Within DFT (PBEsol), Na$_2$Ba$_2$UO$_2$S$_4$ (space group P-1, triclinic) (ε$_{biax}$ = +1.5% in the (001) plane) is found to have a strain energy E$_s$ of 2.150 meV per atom and a ⟨σ$_∥$⟩ (tension positive) of 0.980 GPa.